{"formula": "dicobalt boride", "sg": "I4/mcm", "case": "spin-paired calculation", "xc": "RPA@PBEsol", "remark": "doubtful: it includes the strain energy of another functional's geometry", "relative energy (reference: run with ferromagnetic initial moments) [meV per Co atom]": 85.01}
{"formula": "wolframite indium orthotantalate", "case": "under biaxial strain of -1% in the (010) plane", "xc": "HSE06 hybrid DFT", "onset energy of strong light absorption (abs. coeff. 10/μm) [eV]": 5.774, "reflectance (589 nm) [%]": 12.13, "n at 589 nm": 2.069, "imaginary refractive index (589 nm)": 0.000, "n at 193 nm": 3.104, "imaginary refractive index (193 nm)": 0.638}
{"formula": "Cd4STe3", "sg": "R3m", "xc": "DFT (PBEsol)", "atomic volume [A^3/atom]": 31.7}
{"formula": "BaPd5", "sg": "P6/mmm", "xc": "r2SCAN meta-GGA", "formation energy [eV per atom]": -0.37}
{"formula": "YGe", "sg": "F-43m", "xc": "HSE06 hybrid DFT", "remark": "doubtful: it includes the strain energy of another functional's geometry", "formation energy [eV per atom]": 0.17}
{"formula": "magnesium boronitride", "sg": "P4/mmm", "xc": "SevenNet-l3i5 (machine-learned potential)", "lowest zone-centre optic mode frequency (negative when imaginary) [cm-1]": 142.2}
{"formula": "Ca2CuRh3", "sg": "R-3m", "xc": "PET-OMat-S (machine-learned potential)", "atomic volume [A^3/atom]": 17.7}
{"formula": "Pb2NbSnO6", "sg": "P4/mmm", "xc": "DFT (PBEsol)", "reflectance (589 nm) [%]": 12.53, "n at 589 nm": 2.060, "imaginary refractive index (589 nm)": 0.239, "n at 193 nm": 1.992, "imaginary refractive index (193 nm)": 1.753}
{"formula": "gamma-TiAl", "sg": "P4/mmm", "case": "+0.75% uniaxial strain along [110]", "xc": "MACE-MPA-0 (machine-learned potential)", "lowest zone-centre optic mode frequency (negative when imaginary) [cm-1]": 225.2}
{"formula": "Nb2CrMo", "sg": "P4/mmm", "xc": "DFT (PBEsol)", "near-Fermi-level density of states (DOS, window half-width ≈ 0.2 eV) [states/eV per atom]": 0.735, "Fermi velocity averaged over the Fermi surface [10⁵ m/s]": 6.312}
{"formula": "Ca2TaIr4Si3", "sg": "P-4m2", "xc": "rev-vdW-DF2", "atomic volume [A^3/atom]": 17.6}
{"formula": "TiNi2Pt", "sg": "P4/mmm", "xc": "r2SCAN meta-GGA", "near-Fermi-level density of states (DOS, window half-width ≈ 0.2 eV) [states/eV per atom]": 0.262, "Fermi velocity averaged over the Fermi surface [10⁵ m/s]": 2.763}
{"formula": "NpAsTe", "sg": "P4/nmm", "xc": "HSE06 hybrid DFT", "calculated electronic band gap [eV]": 0.00}
{"formula": "Co3Ga2In2", "sg": "R-3m", "xc": "PET-OMat-S (machine-learned potential)", "formation energy [eV per atom]": 0.00}
{"formula": "C14H26PdO6", "sg": "P-1", "xc": "r2SCAN meta-GGA", "remark": "doubtful: it includes the strain energy of another functional's geometry", "formation energy [eV per atom]": -0.38}
{"formula": "Ga4TeSe3", "sg": "P6_3mc", "case": "+0.5% strain applied along the [1-100] axis", "xc": "DFT-LDA", "conduction-band effective mass [m_e]": 0.07}
{"formula": "Sn6H16O4P2", "sg": "P-1", "case": "under biaxial strain of +0.75% in the (100) plane", "xc": "r2SCAN meta-GGA", "m_h* (harmonic average over directions) [m_e]": 1.381}
{"formula": "Pb3O4", "sg": "Pbam", "case": "-0.5% uniaxial strain along [100]", "xc": "HSE06 hybrid DFT", "calculated lowest direct bandgap [eV]": 2.653, "m_h* (harmonic average over directions) [m_e]": 0.637}
{"formula": "ZrPt2Si2", "sg": "I4/mmm", "case": "on the lattice of ZrNi2Si2", "xc": "SevenNet-l3i5 (machine-learned potential)", "elastic stiffness c11 [GPa]": 409.0, "elastic stiffness c12 [GPa]": 434.8, "elastic stiffness c13 [GPa]": 315.0, "elastic stiffness c33 [GPa]": 515.1, "elastic stiffness c44 [GPa]": 48.21}
{"formula": "krypton", "sg": "Fm-3m", "case": "under 4 GPa pressure", "xc": "DFT-LDA", "atomic volume [A^3/atom]": 29.4}
{"formula": "Zr2OF5", "sg": "Imm2", "case": "with the lattice vectors of Ti2OF5", "xc": "LAK", "near-Fermi-level density of states (DOS, window half-width ≈ 0.2 eV) [states/eV per atom]": 0.590}
{"formula": "Ti2W2Co2NiPt", "sg": "Cmmm", "xc": "DFT (PBEsol)", "near-Fermi-level density of states (DOS, window half-width ≈ 0.2 eV) [states/eV per atom]": 0.933}
{"formula": "BaVI4", "sg": "P2/m", "xc": "r2SCAN+D3(BJ)", "atomic volume [A^3/atom]": 41.0}
{"formula": "Ca3MgMo4O16", "sg": "C2", "case": "+3% shear, axes [001] and [010]", "xc": "HSEsol", "calculated lowest direct bandgap [eV]": 4.262}
{"formula": "KTlCl2", "sg": "R-3m", "xc": "RPA@r2SCAN", "formation energy [eV per atom]": -1.69}
{"formula": "Mo4RuPt2Ni", "sg": "Amm2", "xc": "DFT (PBEsol)", "atomic volume [A^3/atom]": 14.3}
{"formula": "Ga3AlNAs3", "sg": "P3m1", "xc": "r2SCAN meta-GGA", "atomic volume [A^3/atom]": 19.8}
{"formula": "C46H54Si2", "sg": "P-1", "xc": "HSE06+D3(BJ)", "remark": "doubtful: the cell isn't fully relaxed", "calculated electronic band gap [eV]": 1.82}
{"formula": "Zn4Te2SSe", "sg": "Cm", "xc": "evGW0@r2SCAN", "calculated electronic band gap [eV]": 2.20}
{"formula": "NbCd3", "sg": "Pm-3m", "xc": "DFT (PBEsol)", "bulk modulus K [GPa]": 112}
{"formula": "BaFeSbO6", "sg": "P312", "case": "moments aligned ferromagnetically", "xc": "WC", "maximum local spin moment [Bohr magnetons]": 2.289}
{"formula": "Ta3MoCo2Cu2", "sg": "P4mm", "xc": "OFR2", "magnetic moment per atom [μ_B/atom]": 0.25}